{"formula": "Cs₄SiS₄", "sg": "P4₂/nmc, tetragonal", "xc": "HSE", "calculated E_gap [eV]": 3.7}